Simulation summary

At the PBEsol+SOC + Boltzmann transport level, CsCl-type IrAl(110) roughened by a compact island of about half a monolayer of its own atoms (surface cell area 101 Å²) (remark: the same calculation in r2SCAN missed its lab check on pure metals; a wider cell would probably scatter more) shows a non-specularity 1 − p of electron scattering (0 if specular) of 0.413, a Δρ·d per surface, thick-film limit, averaged over current directions of 17.90 μΩ cm nm, a resistivity increase due to surface scattering times film thickness, per surface, for thick films carrying current along [001] of 16.95 μΩ cm nm and a resistivity increase due to surface scattering times film thickness, per surface, for thick films carrying current along [1-10] of 18.79 μΩ cm nm.
At the LAK + Boltzmann transport level, the bare, flat (110) face of bcc tungsten (surface cell area 114 Å²) (remark: the same calculation in r2SCAN missed its lab check) shows a non-specularity 1 − p of electron scattering (0 if specular) of 0.028, a Δρ·d per surface, thick-film limit, averaged over current directions of 0.46 μΩ cm nm, a resistivity increase due to surface scattering times film thickness, per surface, for thick films carrying current along [001] of 0.40 μΩ cm nm, a resistivity increase due to surface scattering times film thickness, per surface, for thick films carrying current along [1-10] of 0.51 μΩ cm nm, a complement of the specularity parameter, 1 - p, before structural relaxation (0 for specular scattering) of 0.030 and a thickness-normalized surface resistivity contribution, Δρ·t per surface, thick film, hypothetical perfectly diffuse surface of 16.32 μΩ cm nm.
According to r²SCAN + Boltzmann transport, fcc Al(111) surface with one F adatom per surface cell (surface cell area 111 Å²) (remark: this method missed its lab check) has a non-specularity 1 − p of electron scattering (0 if specular) of 0.494, a resistivity size-effect coefficient per surface, Δρ × t, thick-film limit of 4.67 μΩ cm nm, a defect cross-section for diffuse scattering of 1.9 Å² and a defect-induced increase in the resistivity-thickness product, scaled to a defect density of 1 nm⁻² of 0.18 μΩ cm nm.
At the PBEsol + Boltzmann transport level, hcp Ru(10-10) under a thin melt-quenched Ta layer (layer of 26 atoms per nm², mean of 2 samples, cut with its top layer 0.78 Å above the next, 92 Å² surface cell) (remark: the same calculation in r2SCAN missed its lab check; a learned potential made the layer; so thin a layer can crystallize, which makes the result depend on the cell; the samples are probably one ordered structure) shows a non-specularity 1 − p of electron scattering (0 if specular) of 0.471, a Δρ·d per surface, thick-film limit, averaged over current directions of 3.19 μΩ cm nm, a resistivity increase due to surface scattering times film thickness, per surface, for thick films carrying current along [1-210] of 3.85 μΩ cm nm and a resistivity increase due to surface scattering times film thickness, per surface, for thick films carrying current along [0001] of 2.53 μΩ cm nm.
At the LAK + Boltzmann transport level, the (111) face of face-centered cubic rhodium with a periodic array of hydrogen adatoms (one per primitive surface mesh) (primitive in-plane cell) (remark: the same calculation in r2SCAN missed its lab check; the layer's order was imposed; the layer has no moiré or disorder to scatter from) shows a non-specularity 1 − p of electron scattering (0 if specular) of 0.569 and a resistivity size-effect coefficient per surface, Δρ × t, thick-film limit of 2.95 μΩ cm nm.
According to PBEsol + Boltzmann transport, Pt-terminated I4/mmm-Pt2Si(101) surface, atomically flat and clean (termination with the outermost layer 0.82 Å above the (Si) layer beneath it, primitive surface unit cell) (remark: the same calculation in r2SCAN missed its lab check on pure metals) has a non-specularity 1 − p of electron scattering (0 if specular) of 0.724, a Δρ·d per surface, thick-film limit, averaged over current directions of 18.84 μΩ cm nm, a resistivity increase due to surface scattering times film thickness, per surface, for thick films carrying current along [010] of 17.22 μΩ cm nm, a resistivity increase due to surface scattering times film thickness, per surface, for thick films carrying current along [10-1] of 20.53 μΩ cm nm, a complement of the specularity parameter, 1 - p, before structural relaxation (0 for specular scattering) of 0.678 and a thickness-normalized surface resistivity contribution, Δρ·t per surface, thick film, hypothetical perfectly diffuse surface of 26.02 μΩ cm nm.
At the LAK + Boltzmann transport level, one titanium atom per cell adsorbed on Si-terminated fluorite NiSi2(111) (termination with the outermost layer 0.78 Å above the (Ni) layer beneath it, 151 Å² surface supercell) (remark: the same calculation in r2SCAN missed its lab check on pure metals) shows a non-specularity 1 − p of electron scattering (0 if specular) of 0.604, a resistivity size-effect coefficient per surface, Δρ × t, thick-film limit of 18.93 μΩ cm nm, a defect cross-section for diffuse scattering of 14.2 Å² and a defect-induced increase in the resistivity-thickness product, scaled to a defect density of 1 nm⁻² of 4.44 μΩ cm nm.
According to LAK + Boltzmann transport, one chlorine atom per cell adsorbed on Si-terminated fluorite CoSi2(111) (termination with the outermost layer 0.77 Å above the (Co) layer beneath it, 147 Å² surface supercell) (remark: the same calculation in r2SCAN missed its lab check on pure metals) has a non-specularity 1 − p of electron scattering (0 if specular) of 0.486, a resistivity size-effect coefficient per surface, Δρ × t, thick-film limit of 9.26 μΩ cm nm, a defect cross-section for diffuse scattering of 27.6 Å² and a defect-induced increase in the resistivity-thickness product, scaled to a defect density of 1 nm⁻² of 5.27 μΩ cm nm.
According to PBEsol+SOC + Boltzmann transport, D022 Al3Hf(112) with one adsorbed Cl atom per cell (surface cell area 116 Å²) (remark: the same calculation in r2SCAN missed its lab check on pure metals) has a non-specularity 1 − p of electron scattering (0 if specular) of 0.856, a Δρ·d per surface, thick-film limit, averaged over current directions of 22.89 μΩ cm nm, a resistivity increase due to surface scattering times film thickness, per surface, for thick films carrying current along [11-1] of 27.55 μΩ cm nm, a resistivity increase due to surface scattering times film thickness, per surface, for thick films carrying current along [1-10] of 18.23 μΩ cm nm, a defect cross-section for diffuse scattering of 16.0 Å² and a defect-induced increase in the resistivity-thickness product, scaled to a defect density of 1 nm⁻² of 4.28 μΩ cm nm.
At the r²SCAN + Boltzmann transport level, bcc Mo(110) roughened by a two-layer-high mound of about one monolayer of its own atoms (112 Å² surface cell) (remark: this method missed its lab check) shows a non-specularity 1 − p of electron scattering (0 if specular) of 0.768, a Δρ·d per surface, thick-film limit, averaged over current directions of 8.09 μΩ cm nm, a resistivity increase due to surface scattering times film thickness, per surface, for thick films carrying current along [001] of 9.43 μΩ cm nm and a resistivity increase due to surface scattering times film thickness, per surface, for thick films carrying current along [1-10] of 6.75 μΩ cm nm.
According to PBEsol + Boltzmann transport, Cl-covered fcc Cu(100), 3.9 Cl atoms nm⁻², random deposition followed by annealing (mean value from 2 model surfaces, 102 Å² per periodic surface cell) (remark: the same calculation in r2SCAN missed its lab check; the samples are probably one ordered structure) has a non-specularity 1 − p of electron scattering (0 if specular) of 0.540 and a resistivity size-effect coefficient per surface, Δρ × t, thick-film limit of 6.19 μΩ cm nm.
At the LAK + Boltzmann transport level, Al-terminated CsCl-type NiAl(100) with 7.6 O atoms per nm², deposited at random and annealed (mean of 2 samples, 131 Å² surface cell) (remark: the same calculation in r2SCAN missed its lab check on pure metals) shows a non-specularity 1 − p of electron scattering (0 if specular) of 0.761 and a resistivity size-effect coefficient per surface, Δρ × t, thick-film limit of 8.59 μΩ cm nm.
At the LAK + Boltzmann transport level, the Al-terminated (100) surface of CsCl-type RuAl with one F adatom per supercell (surface cell area 142 Å²) (remark: the same calculation in r2SCAN missed its lab check on pure metals; a wider cell would probably scatter more) shows a non-specularity 1 − p of electron scattering (0 if specular) of 0.022, a resistivity size-effect coefficient per surface, Δρ × t, thick-film limit of 0.18 μΩ cm nm, a defect cross-section for diffuse scattering of 1.2 Å² and a defect-induced increase in the resistivity-thickness product, scaled to a defect density of 1 nm⁻² of 0.10 μΩ cm nm.
At the r²SCAN + Boltzmann transport level, fcc Ir(100) with one adsorbed F atom per cell (118 Å² surface cell) (remark: this method missed its lab check) shows a non-specularity 1 − p of electron scattering (0 if specular) of 0.383, a resistivity size-effect coefficient per surface, Δρ × t, thick-film limit of 2.84 μΩ cm nm, a defect cross-section for diffuse scattering of 13.7 Å² and a defect-induced increase in the resistivity-thickness product, scaled to a defect density of 1 nm⁻² of 1.02 μΩ cm nm.
At the PBEsol + Boltzmann transport level, Mo/Si-terminated A15 Mo3Si(100) with one adsorbed C atom per cell (95 Å² surface cell) (remark: the same calculation in r2SCAN missed its lab check on pure metals) shows a non-specularity 1 − p of electron scattering (0 if specular) of 0.566, a Δρ·d per surface, thick-film limit, averaged over current directions of 11.23 μΩ cm nm, a per-surface coefficient of the 1/thickness term in thick-film resistivity along the less resistive of two perpendicular surface axes of 11.07 μΩ cm nm, a Δρ·d per surface (thick-film limit, current along the higher-resistivity of two orthogonal in-plane axes) of 11.39 μΩ cm nm, a defect cross-section for diffuse scattering of 42.6 Å² and a defect-induced increase in the resistivity-thickness product, scaled to a defect density of 1 nm⁻² of 8.46 μΩ cm nm.
At the PBEsol + Boltzmann transport level, fcc Cu(110) under a thin melt-quenched Ta layer (layer of 26 atoms per nm², mean of 2 samples, 108 Å² surface cell) (remark: the same calculation in r2SCAN missed its lab check; a learned potential made the layer; so thin a layer can crystallize, which makes the result depend on the cell) shows a non-specularity 1 − p of electron scattering (0 if specular) of 0.985, a Δρ·d per surface, thick-film limit, averaged over current directions of 12.91 μΩ cm nm, a resistivity increase due to surface scattering times film thickness, per surface, for thick films carrying current along [1-10] of 12.73 μΩ cm nm and a resistivity increase due to surface scattering times film thickness, per surface, for thick films carrying current along [001] of 13.09 μΩ cm nm.